{"formula": "(110) Ti2W surface", "sg": "I4/mmm, #139", "case": "slab thickness = 9.0 Å", "xc": "DFT-r2SCAN", "mean distance to the nearest neighbour [Å]": 2.602, "distance between the film's outermost nuclei [Å]": 6.623, "shortest distance between two atoms [Å]": 2.552}
{"formula": "(110) Sc3Hf4Zr4 surface", "sg": "Immm, #71", "case": "slab thickness = 7.7 Å", "xc": "DFT-HSE06", "remark": "doubtful: it includes the strain energy of another functional's geometry", "surface energy [J/m²]": 1.65}